r²SCAN+rVV10 shifted to the HSE06 gap predicts that rhombohedral SnGaCl₃ (R3̄) has a refractive index at long wavelengths of 2.13, an electronic permittivity of 4.56, a refractive index at 589 nm of 2.23, a birefringence at long wavelengths of 0.046, a birefringence at 589 nm of 0.068 and a Abbe number of 16.
r²SCAN+U shifted to the HSE06 gap gives BaMnTcO6 (P312) a refractive index at long wavelengths of 2.33, an electronic permittivity of 5.42, a refractive index at 589 nm of 2.60, a birefringence at long wavelengths of 0.190, a birefringence at 589 nm of 0.357 and an onset of direct absorption at 1 per μm of 2.08 eV.
r²SCAN+rVV10 shifted to the HSE06 gap predicts that Cs2K3NaCl6 (C2/m) has a refractive index at long wavelengths of 1.57, an electronic permittivity of 2.46, a refractive index at 589 nm of 1.59, a birefringence at long wavelengths of 0.002, a birefringence at 589 nm of 0.002 and a Abbe number of 48.
r²SCAN shifted to the HSE06 gap gives orthorhombic CsTcO₄NCl (P2₁2₁2₁) a refractive index at long wavelengths of 1.83, an electronic permittivity of 3.36, a refractive index at 589 nm of 1.88, a birefringence at long wavelengths of 0.021, a birefringence at 589 nm of 0.026 and a Abbe number of 26.
r²SCAN+rVV10 shifted to the HSE06 gap gives NaCSO3Cl3·H2O (P21/c) a refractive index at long wavelengths of 1.64, an electronic permittivity of 2.69, a refractive index at 589 nm of 1.66, a birefringence at long wavelengths of 0.090, a birefringence at 589 nm of 0.094 and a Abbe number of 56.
r²SCAN+rVV10 shifted to the HSE06 gap gives monoclinic NpLaLi₂Te₄ (P2/m) a refractive index at long wavelengths of 2.78, an electronic permittivity of 7.72, a refractive index at 589 nm of 3.30, a birefringence at long wavelengths of 0.194, a birefringence at 589 nm of 0.505 and an onset of direct absorption at 1 per μm of 1.84 eV.
r²SCAN shifted to the HSE06 gap predicts that monoclinic ScDyTl₂S₄ (P2/m) has a refractive index at long wavelengths of 2.65, an electronic permittivity of 7.00, a refractive index at 589 nm of 2.86, a birefringence at long wavelengths of 0.100, a birefringence at 589 nm of 0.133 and an onset of direct absorption at 1 per μm of 2.93 eV.
r²SCAN shifted to the HSE06 gap predicts that hexagonal BeNaSb (P6₃/mmc) has a refractive index at long wavelengths of 2.92, an electronic permittivity of 8.50, a refractive index at 589 nm of 4.39, a birefringence at long wavelengths of 0.387, a birefringence at 589 nm of 0.107 and an onset of direct absorption at 1 per μm of 2.13 eV.
r²SCAN+rVV10 shifted to the HSE06 gap predicts that Be(NO3)2·4H2O (I-42d) has a refractive index at long wavelengths of 1.51, an electronic permittivity of 2.27, a refractive index at 589 nm of 1.52, a birefringence at long wavelengths of 0.199, a birefringence at 589 nm of 0.212 and a Abbe number of 49.
r²SCAN+rVV10 shifted to the HSE06 gap predicts that triclinic C₁₁H₁₄N₄O₂ (P1) has a refractive index at long wavelengths of 1.66, an electronic permittivity of 2.76, a refractive index at 589 nm of 1.68, a birefringence at long wavelengths of 0.039, a birefringence at 589 nm of 0.042 and a Abbe number of 41.
r²SCAN shifted to the HSE06 gap predicts that rhombohedral SnLi₄Sb₂ (R3̄m) has a refractive index at long wavelengths of 4.50, an electronic permittivity of 20.2, a refractive index at 589 nm of 5.08, a birefringence at long wavelengths of 0.463, a birefringence at 589 nm of 0.306 and an onset of direct absorption at 1 per μm of 1.15 eV.
r²SCAN shifted to the HSE06 gap gives Y11Ta5O28 (Pm) a refractive index at long wavelengths of 2.13, an electronic permittivity of 4.55, a refractive index at 589 nm of 2.30, a birefringence at long wavelengths of 0.108, a birefringence at 589 nm of 0.282 and an onset of direct absorption at 1 per μm of 2.16 eV.
r²SCAN+rVV10 shifted to the HSE06 gap gives monoclinic TmHo₂Cs₃Te₆ (C2/m) a refractive index at long wavelengths of 2.47, an electronic permittivity of 6.10, a refractive index at 589 nm of 2.74, a birefringence at long wavelengths of 0.102, a birefringence at 589 nm of 0.187 and an onset of direct absorption at 1 per μm of 2.86 eV.
r²SCAN shifted to the HSE06 gap predicts that monoclinic SnCuLaS₃ (P2₁/m) has a refractive index at long wavelengths of 2.91, an electronic permittivity of 8.47, a refractive index at 589 nm of 3.37, a birefringence at long wavelengths of 0.233, a birefringence at 589 nm of 0.548 and an onset of direct absorption at 1 per μm of 1.99 eV.
r²SCAN+rVV10 shifted to the HSE06 gap predicts that orthorhombic Pd₂CoCs₂S₄ (Fmmm) has a refractive index at long wavelengths of 2.46, an electronic permittivity of 6.05, a refractive index at 589 nm of 2.79, a birefringence at long wavelengths of 0.215, a birefringence at 589 nm of 0.301 and an onset of direct absorption at 1 per μm of 2.32 eV.
r²SCAN shifted to the HSE06 gap gives Na3BeAlSi2O8 (P21212) a refractive index at long wavelengths of 1.53, an electronic permittivity of 2.33, a refractive index at 589 nm of 1.54, a birefringence at long wavelengths of 0.002, a birefringence at 589 nm of 0.003 and a Abbe number of 74.